According to PBE, MnZnS2 (Cm) (-0.75% biaxial strain in the (001) plane) has a net moment of 0.0 μB/atom. According to PBEsol, chromium(III) nitride (CrN) (I4/mmm) (-1% biaxial strain in the (001) plane) has a net moment of 0.0 μB/atom. At the PBE level, CoZnO2 (R-3m) (started as R-3m) (remark: not the ground state) shows a net moment of 0.8 μB/atom. According to PBE+U, AgTi2MnF10 (Fddd) has a net moment of 0.3 μB/atom.